Calculated properties

When Sr2Ag4InBi3 (P-4m2) is calculated with r²SCAN+rVV10, the unscreened Drude ħω_p is 3.49 eV, the minimum unscreened plasma energy over polarizations is 1.64 eV, the lowest plasmon energy ħω_pl is 11.19 eV, the solar absorptance of an opaque sample is 47 %, the visible light transmission (VLT) through a 10 nm film is 34 % and the width of the energy range where the principal components of Re ε differ in sign is 0.00 eV.

We ran DFT-r2SCAN on ScMg5Pt6 (Cmmm) and found that its unscreened Drude ħω_p is 5.96 eV, its minimum unscreened plasma energy over polarizations is 4.82 eV, its lowest plasmon energy ħω_pl is 16.31 eV, its negative of the ratio of the real to the imaginary part of the permittivity at 633 nm is 0.59, its solar absorptance of an opaque sample is 32 % and its visible light transmission (VLT) through a 10 nm film is 27 %.

When TiIr4Zn2Ge (#123) is calculated with DFT-r2SCAN, the unscreened Drude ħω_p is 3.46 eV, the minimum unscreened plasma energy over polarizations is 2.86 eV, the lowest plasmon energy ħω_pl is 20.22 eV, the solar absorptance of an opaque sample is 49 %, the visible light transmission (VLT) through a 10 nm film is 20 % and the width of the energy range where the principal components of Re ε differ in sign is 0.00 eV.

When LaCuI (P-3m1) is calculated with r²SCAN+rVV10, the unscreened Drude ħω_p is 2.09 eV, the minimum unscreened plasma energy over polarizations is 0.30 eV, the lowest plasmon energy ħω_pl is 13.91 eV, the solar absorptance of an opaque sample is 63 %, the visible light transmission (VLT) through a 10 nm film is 69 % and the width of the energy range where the principal components of Re ε differ in sign is 0.17 eV.